DFT results

[Cd(C2H3O2)(OH)(H2O)3](aq), distorted trigonal bipyramidal, singlet, ligand bound by 1 carboxyl O; ligand, in any protonation state: acetate by ωB97M-V/SMD//B3LYP-D4 with no outer waters => Cd–O(carboxyl) Wiberg bond index 0.16, WBO(Cd–OH) 0.27, lowest Cd–H2O bond order (Wiberg) 0.07, largest Wiberg index between cadmium and any aqua ligand 0.09